r2SCAN predicts that Zr$_2$HfMg$_3$N$_6$ (space group C2/m) has a C$_{44}$ of 109 GPa, a C$_{55}$ of 168 GPa, a C$_{66}$ of 171 GPa, a C$_{15}$ of -5.0 GPa, a C$_{25}$ of 20.9 GPa and a C$_{35}$ of 44.4 GPa.
r2SCAN+U predicts that huntite-type CeFe3(BO3)4 has a C$_{11}$ of 323 GPa, a C$_{12}$ of 187 GPa, a C$_{13}$ of 111 GPa, a C$_{33}$ of 201 GPa, a C$_{44}$ of 51.2 GPa and a C$_{14}$ of 26.0 GPa.
r2SCAN+rVV10 predicts that Hf$_2$Sb$_3$Te (space group Cm) has a C$_{11}$ of 188 GPa, a C$_{12}$ of 66.6 GPa, a C$_{13}$ of 47.2 GPa, a C$_{22}$ of 113 GPa, a C$_{23}$ of 49.2 GPa and a C$_{33}$ of 157 GPa.
r2SCAN gives La5Pd2Au5 (space group C2/m) a C$_{11}$ of 96.8 GPa, a C$_{12}$ of 69.7 GPa, a C$_{13}$ of 62.3 GPa, a C$_{22}$ of 107 GPa, a C$_{23}$ of 66.3 GPa and a C$_{33}$ of 95.5 GPa.
r2SCAN+rVV10 predicts that C$_{14}$H$_{10}$N$_2$O (space group P$\bar{1}$) has a C$_{45}$ of -1.2 GPa, a C$_{46}$ of -2.2 GPa and a C$_{56}$ of 3.0 GPa.
r2SCAN+rVV10 predicts that SrAs$_3$ (space group C2/m) has a C$_{11}$ of 84.6 GPa, a C$_{12}$ of 30.2 GPa, a C$_{13}$ of 31.6 GPa, a C$_{22}$ of 101 GPa, a C$_{23}$ of 11.6 GPa and a C$_{33}$ of 82.0 GPa.
r2SCAN gives Ga$_2$CoLa$_2$ (space group P$\bar{1}$) a C$_{45}$ of -2.9 GPa, a C$_{46}$ of -4.1 GPa and a C$_{56}$ of -1.2 GPa.
r2SCAN gives HfCrAgS$_4$ (space group Imma) a C$_{11}$ of 117 GPa, a C$_{12}$ of 52.2 GPa, a C$_{13}$ of 66.0 GPa, a C$_{22}$ of 146 GPa, a C$_{23}$ of 68.6 GPa and a C$_{33}$ of 101 GPa.